Simulation summary

(001)-oriented SrVO3/P4mm-BaTiO3/SrVO3 heterostructure with VO2-terminated electrodes under short-circuit boundary conditions, 17 cation planes thick, ending in BaO, cubic perovskite SrVO3 strained to fit the film, abrupt single-domain model, planes counted from the interface that the polarization points away from
functional: r2SCAN+rVV10
remark: not checked against measurements
mean QTAIM charge of the cations in cation plane 1: 1.57 e
mean QTAIM charge of the cations in cation plane 2: 2.29 e
mean QTAIM charge of the cations in cation plane 3: 1.56 e
mean QTAIM charge of the cations in cation plane 4: 2.30 e
mean QTAIM charge of the cations in cation plane 5: 1.56 e
mean QTAIM charge of the cations in cation plane 6: 2.30 e

a free-standing (001) film of 6 cation layers cut from polar orthorhombic (Pca21) ZrO2, polar axis c, with 4 H2O taken up on each face per 27 Å² cell, faces named by its polarization as cut
functional: r2SCAN+rVV10
remark: not checked against measurements; the film left that phase as it relaxed, and what it became depends on the search; some molecules are loosely bound and turn easily; sensitive to the arrangement of H; the k-mesh can miss a band edge
ionisation energy of the positively polarised face: 5.40 eV
ionization energy of the negative polar surface: 6.91 eV
χ (P⁺ surface): 1.08 eV
χ (P⁻ surface): 2.59 eV
calculated bandgap energy (counting any surface states): 4.32 eV

InGaZnO4 in the amorphous state, O atom (bonded to 1 In, 1 Ga and 1 Zn; to 1 In, 1 Ga and 2 Zn without the defect; 2.42 Å from the defect) at an O vacancy holding one H (charge +1; as H on metal; the missing O was bonded to 3 In and 1 Ga; nearest metals In at 2.2 Å, Ga at 2.3 Å, In at 2.3 Å, In at 2.7 Å and Ga at 3.6 Å)
functional: r²SCAN
remark: not checked against measurements; a learned potential made the glass; without the cell's charged background, about 0.2 eV higher per unit of positive charge; with the core hole its sign may differ
initial-state O 1s core-level shift (CLS) from the mean O binding energy in the defect-free film: -0.07 eV
initial-state O 1s core-level binding energy shift relative to the same atom in the defect-free structure: 0.14 eV

gaseous SiCl(NH2)3, name: triaminochlorosilane
functional: ωB97M-V//ωB97X-D3(BJ)
remark: the ion is at best metastable
silicon 3p content of the orbital containing the added electron in the fragmented negative ion: 37 %
nitrogen 2p content of the orbital containing the added electron in the fragmented negative ion: 28 %
silicon 3s content of the orbital containing the added electron in the fragmented negative ion: 19 %
hydrogen 1s content of the orbital containing the added electron in the fragmented negative ion: 5 %
excess-electron orbital weight outside the occupied shells of the isolated atoms (dissociated anion): 8 %
r.m.s. radius of the captured electron's orbital in the anion after dissociation: 1.9 Å

substitutional C at the Cl site in a freestanding β-ZrNCl monolayer
functional: r2SCAN+rVV10 + SOC
remark: such values missed their lab check
E(2+/1+) - E_VBM: 0.19 eV
E_CBM - E(2+/1+): 2.00 eV
(+2/+1) charge transition level relative to the vacuum level: -6.75 eV
E(1+/0) - E_VBM: 1.48 eV
donor ionization energy (1+/0): 0.71 eV
(+1/0) charge transition level relative to the vacuum level: -5.46 eV

initially bare Si0.5Ge0.5(100), with buckled dimers (p(2×2)), after adsorbing 9.8 F per nm², 1.23 nm² cell
functional: r2SCAN+rVV10
remark: a rebuilt layer, which a real surface needn't reach; one random arrangement of the alloy; this method missed its lab check on level shifts
highest occupied state of the slab's upper half relative to the vacuum level: -6.22 eV
LUMO energy of the top half of the slab with respect to the vacuum level: -5.20 eV

gas-phase dissociative electron attachment e⁻ + SnH2(NHMe2) → SnH(NHMe2) + H⁻
functional: PBE0-D3(BJ)//ωB97X-D3(BJ)
remark: not checked against measurements
thermochemical onset at 0 K: 2.08 eV

polar orthorhombic (Pca21) ZrO2 with Ta on 12.5% of the cation sites and N on 6.25% of the anion sites, stress-free, one quasi-random Zr28Ta4O60N4 cell, single domain, axis 1 the long one and 3 along the polarization as counted from fluorite
functional: r2SCAN+rVV10
remark: not checked against measurements
piezoelectric coefficient e33: -1.48 C/m²
piezoelectric coefficient e31: -2.02 C/m²
piezoelectric coefficient e32: -1.95 C/m²
piezoelectric coefficient e15: -0.36 C/m²
piezoelectric coefficient e24: 0.81 C/m²

reaction W(cyclo[CCHCHCHCHCH])* → W* + cyclo[CCHCHCHCHCH]* on Si-terminated tetragonal WSi2(112)
functional: optB88-vdW//rev-vdW-DF2
remark: the same calculation in rev-vdW-DF2 missed its lab check; only an estimate, as no saddle converged
activation energy from the adsorbed reactant: 1.72 eV

Hf0.5Zr0.5O2:Ga,V (9.38 and 9.38 cat%, respectively) in the monoclinic P21/c phase, relaxed lattice parameters and positions (zero stress), one Hf13Zr13Ga3V3O64 SQS, no configurational averaging
functional: r2SCAN+rVV10
remark: not checked against measurements
Hill average of the bulk modulus, KH: 195 GPa
shear modulus (Voigt–Reuss–Hill average): 81 GPa

post-reactive complex for Al(CH3)3 + SiH(OSiH3)3 → AlH(CH3)2 + Si(CH3)(OSiH3)3 (gas phase), singlet; second reactant: a molecular model of a hydride; surface modeled: silica
functional: ωB97M-V//ωB97X-D3(BJ)
remark: not checked against measurements
H − H(separated reactants) at 298 K: -92.0 kJ mol⁻¹

native copper oxide modeled as Cu2O(100) with 5.6 bridging OH nm⁻², reaction Mo(MeCp)(CO)2(NO) → C8H6MoNO3* + H* (by C-H scission; Mo(MeCp)(CO)2(NO) = dicarbonyl(methylcyclopentadienyl)(nitrosyl)molybdenum), A = 1.43 nm², P = 10 Pa
functional: transition-state theory on optB88-vdW//r2SCAN+rVV10
remark: r2SCAN+rVV10 missed its lab check on sticking probabilities; a lower path may exist; with estimated vibrations
common logarithm of the forward reaction rate coefficient (per second, from the adsorbed state) at 250 °C: -4.0

InGaZnO4 (R3m) with Lu on 11.1% of the In sites (1.4×10²¹ cm⁻³), crystal with Ga and Zn in separate layers, periodic array of neutral dopants, at the undoped r2SCAN lattice, no spin-orbit coupling
functional: TASK on r2SCAN geometries
remark: not checked against measurements
zone-folding-corrected conduction-band group velocity relative to the undoped band's, at the Fermi level that one electron per dopant would give: 1
spectral weight of the unfolded conduction band at the hypothetical EF for n = N_dopant: 97 %
Lu contribution to the conduction band at the energy reached by filling it with one electron per dopant: 0.7 %
pre-doping CB weight on the replaced atom at EF for 1 e⁻ per dopant: 2.8 %

reaction Cu(acac)2* + H* → Cu(acac)* + Hacac* on Al-terminated θ-CuAl2(001), Hacac: acetylacetone (enol), acac: acetylacetonate
functional: optB88-vdW//rev-vdW-DF2
remark: this method puts whole depositions too far uphill; a bond is so stretched that an adsorbate may be little more than its pieces; the surface itself rearranges
energy of reaction with all species adsorbed separately: -0.86 eV

aqueous [Co(CH2N5)(H2O)5]²⁺, octahedral, quintet, ligand bound by 1 ring N; ligand, in any protonation state: 5-aminotetrazolate
functional: ωB97M-V/SMD//B3LYP-D4 with no outer waters
remark: a ligand is largely a radical, so the oxidation state is only formal
Wiberg bond order between cobalt and the coordinated ring nitrogen: 0.19
lowest Co–OH2 Wiberg bond index: 0.14
largest Wiberg index between cobalt and any aqua ligand: 0.17

the reaction NH* → H* + N* on Ru(0001)
functional: r2SCAN+rVV10//rev-vdW-DF2
remark: the same calculation in rev-vdW-DF2 missed its lab check
activation energy from the adsorbed reactant: 1.10 eV